DFT results

According to r2SCAN, Ru4MgSc3 (space group R-3m) has a lightness (L*) of 68, a CIE 1976 a* coordinate of 23, a CIE 1976 b* coordinate of -3 and a chroma (C*_ab) of 23. At the r2SCAN level, Ru2FeV3 (space group P4/mmm) shows a lightness (L*) of 81, a CIE 1976 a* coordinate of 1, a CIE 1976 b* coordinate of -5 and a chroma (C*_ab) of 5. According to r2SCAN, BiCoZr4 (space group P2_1/m) has a lightness (L*) of 77, a CIE 1976 a* coordinate of 1, a CIE 1976 b* coordinate of 1 and a chroma (C*_ab) of 1. At the r2SCAN level, Ga4ZnPd3Ca2 (space group P-4m2) shows a lightness (L*) of 87, a CIE 1976 a* coordinate of 2, a CIE 1976 b* coordinate of 6 and a chroma (C*_ab) of 6. At the r2SCAN level, HfGa4Al (space group P21/m) shows a lightness (L*) of 86, a CIE 1976 a* coordinate of -1, a CIE 1976 b* coordinate of 0.00 and a chroma (C*_ab) of 1. According to r2SCAN, AlFe2 (space group C2/m) has a lightness (L*) of 77, a CIE 1976 a* coordinate of 2, a CIE 1976 b* coordinate of 4 and a chroma (C*_ab) of 4. At the r2SCAN level, In5S7 (space group C2/m) shows a lightness (L*) of 60, a CIE 1976 a* coordinate of -3, a CIE 1976 b* coordinate of 4 and a chroma (C*_ab) of 5. According to r2SCAN, NiMgP (space group Pnma) has a lightness (L*) of 65, a CIE 1976 a* coordinate of -1, a CIE 1976 b* coordinate of -11 and a chroma (C*_ab) of 11. According to r2SCAN+rVV10, BiAgSbS4 (space group Imma) has a lightness (L*) of 64, a CIE 1976 a* coordinate of -1, a CIE 1976 b* coordinate of -7 and a chroma (C*_ab) of 7. According to r2SCAN+rVV10, MoTa2Te6 (space group C2/m) has a lightness (L*) of 69, a CIE 1976 a* coordinate of -2, a CIE 1976 b* coordinate of 0.00 and a chroma (C*_ab) of 2. At the r2SCAN level, AlRh4Sc5 (space group P4/mmm) shows a lightness (L*) of 73, a CIE 1976 a* coordinate of 3, a CIE 1976 b* coordinate of 8 and a chroma (C*_ab) of 9. At the r2SCAN level, Al4AuMgGe2 (space group R-3m) shows a lightness (L*) of 73, a CIE 1976 a* coordinate of -2, a CIE 1976 b* coordinate of -5 and a chroma (C*_ab) of 5.